DFT results

Ba3LaS4 [P2/c]
functional: r²SCAN+rVV10
formation energy: -2.42 eV per atom

monoclinic NaLa2OsO6 [#14], temp. 600 K
functional: r²SCAN
wavenumber below which vibrational modes carry 50% of the heat current: 46 cm⁻¹
wavenumber below which vibrational modes carry 90% of the heat current: 126 cm⁻¹

monoclinic Na2CeS3 [#12]
functional: r²SCAN
single-axis rms displacement u_rms (Na, 0 K): 0.074 Å
single-axis rms displacement u_rms (Ce, 0 K): 0.036 Å
single-axis rms displacement u_rms (S, 0 K): 0.056 Å

tetragonal LaVO4 [#141], La 3d5/2 core level
functional: HSE
binding energy with respect to the top of the valence band: 827.01 eV

monoclinic Sr2CaPtO6 [#14]
functional: r²SCAN
formation energy: -2.16 eV per atom

rhombohedral CaTi(BO3)2 [#148]
functional: r²SCAN
vibrational Helmholtz energy A_vib at 50 K: 98 meV per atom
vibrational Helmholtz energy A_vib at 100 K: 98 meV per atom
vibrational Helmholtz energy A_vib at 200 K: 92 meV per atom
vibrational Helmholtz energy A_vib at 298 K: 80 meV per atom
vibrational Helmholtz energy A_vib at 600 K: 14 meV per atom
vibrational Helmholtz energy A_vib at 1000 K: -125 meV per atom

rhombohedral Mg2HfSnO6 [#146]
functional: r²SCAN
largest longitudinal component of the piezoelectric stress tensor in any direction: 0.47 C/m2
largest longitudinal piezoelectric modulus d: 1.6 pC/N
largest shear piezoelectric strain coefficient: 3.8 pC/N
absolute hydrostatic piezoelectric constant d_h: 2.9 pC/N
largest longitudinal open-circuit electric field per unit uniaxial stress: 13.9 mV m/N
maximum piezoelectric coupling k² for the thickness mode: 0.6 %

Sr(SCN)2 [C2/c], holes
functional: HSE06 + spin-orbit coupling
Seebeck coefficient (1e+18 cm⁻³ doping, 900 K): 783 μV/K
Seebeck coefficient (1e+19 cm⁻³ doping, 900 K): 585 μV/K
Seebeck coefficient (1e+20 cm⁻³ doping, 900 K): 387 μV/K
Seebeck coefficient (1e+21 cm⁻³ doping, 900 K): 193 μV/K

SrNb2O6 [C2/m], electrons
functional: HSE06 + spin-orbit coupling
Seebeck coefficient (1e+18 cm⁻³ doping, 300 K): -558 μV/K
Seebeck coefficient (1e+19 cm⁻³ doping, 300 K): -361 μV/K
Seebeck coefficient (1e+20 cm⁻³ doping, 300 K): -175 μV/K
Seebeck coefficient (1e+21 cm⁻³ doping, 300 K): -56 μV/K

cubic LiRuIn2 [#225]
functional: r²SCAN
highest lattice vibrational frequency: 355 cm⁻¹
mean phonon frequency: 174 cm⁻¹
θ_D (from mean phonon frequency): 334 K
widest phononic band gap: 169 cm⁻¹
zero-point vibrational energy: 32.4 meV per atom
specific isochoric heat capacity c_v at T = 298 K: 0.274 kJ/(kg K)

tetragonal Ba(PF6)2 [#115], holes
functional: HSE06 + spin-orbit coupling
remark: The holes are so heavy that they may hop rather than move in bands, which the calculation assumes
Seebeck coefficient (1e+18 cm⁻³ doping, 900 K): 878 μV/K
Seebeck coefficient (1e+19 cm⁻³ doping, 900 K): 679 μV/K
Seebeck coefficient (1e+20 cm⁻³ doping, 900 K): 481 μV/K
Seebeck coefficient (1e+21 cm⁻³ doping, 900 K): 281 μV/K

γ-LiAlSiO4
functional: r²SCAN
remark: signs depend on the cell's orientation
e11 coefficient: -0.12 C/m2
e12 coefficient: 0.08 C/m2
e13 coefficient: 0.06 C/m2
e15 coefficient: -0.07 C/m2
e24 coefficient: -0.11 C/m2
e26 coefficient: 0.16 C/m2

tetragonal Ag2GaBO4 [#82], electrons
functional: r²SCAN + spin-orbit coupling
remark: The undoped crystal's own electrons and holes change the coefficient by 10 μV/K or more up to 10¹⁸ per cm³ at 900 K, and the second set's often at heavier doping and lower temperature too. Those values hang on the gap, and on giving electrons and holes the same relaxation time. r2SCAN usually makes a gap too narrow. HSE06 gives these bands a gap of 2.03 eV
Seebeck coefficient (1e+18 cm⁻³ doping, 600 K): -437 μV/K
Seebeck coefficient (1e+19 cm⁻³ doping, 600 K): -245 μV/K
Seebeck coefficient (1e+20 cm⁻³ doping, 600 K): -90 μV/K

monoclinic IrP2 [#14], holes
functional: HSE06 + spin-orbit coupling
maximum S²σ/τ at 300 K for abs(S) ≥ 100 μV/K: 12 ×10¹⁰ W/(m K² s)

Cu2ZnSnTeSe3 [Cm]
functional: r²SCAN + spin-orbit coupling
remark: The undoped crystal's own electrons and holes change the coefficient by 10 μV/K or more up to 10¹⁹ per cm³ at 300 K, up to 10²⁰ at 600 K and up to 10²⁰ at 900 K, and the second set's often at heavier doping and lower temperature too. Those values, of which some even have their sign reversed, hang on the overlap, and on giving electrons and holes the same relaxation time. r2SCAN can close a real gap. HSE06 gives these bands a gap of 0.48 eV
300 K conductivity-to-relaxation-time ratio (undoped): 1.0 ×10¹⁸ per Ω m s
600 K conductivity-to-relaxation-time ratio (undoped): 3.0 ×10¹⁸ per Ω m s
900 K conductivity-to-relaxation-time ratio (undoped): 5.9 ×10¹⁸ per Ω m s

AgGa5Te8 [C2], electrons
functional: r²SCAN + spin-orbit coupling
remark: The undoped crystal's own electrons and holes change the coefficient by 10 μV/K or more up to 10¹⁹ per cm³ at 600 K and up to 10¹⁹ at 900 K, and the second set's often at heavier doping and lower temperature too. Those values hang on the gap, and on giving electrons and holes the same relaxation time. r2SCAN usually makes a gap too narrow. HSE06 gives these bands a gap of 0.56 eV
Seebeck coefficient (1e+18 cm⁻³ doping, 300 K): -262 μV/K
Seebeck coefficient (1e+19 cm⁻³ doping, 300 K): -120 μV/K
Seebeck coefficient (1e+20 cm⁻³ doping, 300 K): -53 μV/K

tetragonal Sr2MgMoO6, holes
functional: r²SCAN + spin-orbit coupling
Seebeck coefficient (1e+18 cm⁻³ doping, 900 K): 849 μV/K
Seebeck coefficient (1e+19 cm⁻³ doping, 900 K): 650 μV/K
Seebeck coefficient (1e+20 cm⁻³ doping, 900 K): 452 μV/K
Seebeck coefficient (1e+21 cm⁻³ doping, 900 K): 255 μV/K

SeO2 [P212121]
functional: r²SCAN+rVV10 and r²SCAN
remark: signs depend on the cell's orientation
e14 coefficient: 0.13 C/m2
e25 coefficient: 0.46 C/m2
e36 coefficient: 0.61 C/m2

orthorhombic Mg3HgO4 [#65], electrons
functional: HSE06 + spin-orbit coupling
Seebeck coefficient (1e+18 cm⁻³ doping, 300 K): -327 μV/K
Seebeck coefficient (1e+19 cm⁻³ doping, 300 K): -146 μV/K
Seebeck coefficient (1e+20 cm⁻³ doping, 300 K): -40 μV/K

monoclinic K2(HCO3)F·H2O [#11], holes
functional: r²SCAN + spin-orbit coupling
remark: The holes are so heavy that they may hop rather than move in bands, which the calculation assumes
Seebeck coefficient (1e+18 cm⁻³ doping, 900 K): 828 μV/K
Seebeck coefficient (1e+19 cm⁻³ doping, 900 K): 629 μV/K
Seebeck coefficient (1e+20 cm⁻³ doping, 900 K): 430 μV/K
Seebeck coefficient (1e+21 cm⁻³ doping, 900 K): 227 μV/K

trigonal ZrWMoO8 [#156]
functional: r²SCAN and r²SCAN+rVV10
remark: signs depend on the cell's orientation
r22 (ionic): 0.62 pm/V
r51 (ionic): 0.66 pm/V
r13 (ionic): 0.23 pm/V
r33 (ionic): 0.00 pm/V

cubic CoSbS [#198]
functional: r²SCAN
remark: signs depend on the cell's orientation
e14 coefficient: -0.10 C/m2

monoclinic Ba2GeSe4 [#11], temp. 300 K
functional: r²SCAN+rVV10
phonon thermal conductivity: 0.67 W/(m K)
lattice thermal conductivity κ_l in the absence of isotopic disorder: 0.68 W/(m K)
lattice thermal conductivity at a crystallite size of 100 nm: 0.56 W/(m K)
lattice thermal diffusivity: 0.52 mm²/s
ρc_v: 1.30 MJ/(m³ K)
anharmonic linewidth/frequency (heat-capacity-weighted, %): 4.0

orthorhombic SrAg2SnSe4 [#23], electrons
functional: HSE06 + spin-orbit coupling
maximum S²σ/τ at 300 K: 6.7 ×10¹⁰ W/(m K² s)
maximum S²σ/τ at 600 K: 18 ×10¹⁰ W/(m K² s)
maximum S²σ/τ at 900 K: 21 ×10¹⁰ W/(m K² s)